Computed values

| Crystal | Symmetry | Method | Result |
|---|---|---|---|
| BaAl4O7 | Pnma, no. 62 | r2SCAN | G 35.1 GPa; modulus of elasticity in tension 81.1 GPa; transverse contraction ratio 0.15; theoretical density 3.66 g/cc; inverse volume compressibility 38.0 GPa; A_U 0.36 |
| NbNi8RhAl2 | P4/mmm | r2SCAN | average volume per atom 11.6 Å³ per atom |
| K2EuSiSe5 | P21/c | r²SCAN+rVV10 | C11 55.3 GPa; C12 13.2 GPa; C13 25.2 GPa; C22 54.3 GPa; C23 12.7 GPa; C33 49.9 GPa |
| Y3As2P | Fddd, no. 70 | r2SCAN | formation energy per atom -1.83 eV/atom |
| La2MgRh2 | P4/mbm, no. 127 | r2SCAN | average volume per atom 23.6 Å³ per atom |
| LaPr2SmO4Se3 | Amm2, no. 38 | r2SCAN | formation energy per atom -3.05 eV/atom |
| C6H7BrO4 | P2_1, no. 4 | r²SCAN+rVV10 | b-axis electron effective mass 5.5 m0; effective mass of electrons at an angle of 3° to [101] 19 m0 |
| Pt3As2 | Ibam | r2SCAN | average volume per atom 16.9 Å³ per atom |
| LaIr5P2 | Immm, no. 71 | r2SCAN | L* (CIELAB colour) 79; a* value 1; b* value 6; chroma C* 6 |
| La2PdPtGe4 | Amm2, no. 38 | r2SCAN | real part of the dielectric function at 633 nm 0.67; dielectric loss factor ε″ at 633 nm wavelength 15 |
| NaLiPdF6 | P4_2nm, no. 102 | r2SCAN | in-plane (ab) hole effective mass 5.3 m0 |
| C18H12N2O2Pt | P2_1/c, no. 14 | r²SCAN+SOC | SOC-induced valence-band spin splitting 0.00 meV; coefficient α of the SOC-induced valence-band spin splitting 0.00 eV Å; conduction-band spin splitting 0.00 meV; k-linear conduction-band spin-splitting coefficient 0.00 eV Å |